Li3Lu2ScS6 (P-31m) by PBEsol -> static k value 19.7
tetragonal ordered MgS0.2Se0.8 (I4/mmm) by PBEsol -> static k value 17.9